Computed values

VCdLiO4 in Cmcm (ion: Li, by: interstitial, directions: 1) was studied in r2SCAN+U (on a learned potential's structures, which DFT didn't relax again where its forces were small, with any size correction from that potential's own relaxations), where its interstitial Li migration barrier along the lowest-energy path equals 0.63 eV.